Crystal & System & Functional & Remark & Principal ¹³C hyperfine value (smallest in size) [MHz] & Principal ¹³C hyperfine value (middle in size) [MHz] & Principal ¹³C hyperfine value (largest in size) [MHz] & Core-polarization part of the isotropic ¹³C hyperfine coupling [MHz] \\
\hline
cubic diamond (C) & Li at a substitutional site (Li_C), charge +1, spin 1, about C3v symmetry, nucleus: C with 4 C at 1.54 to 1.57 Å, 4.45 Å from the atom with the most spin, mean of 3 alike & HSE06 hybrid DFT & may be spin-contaminated & -6.18 & -6.25 & -11.3 & 1.80 \\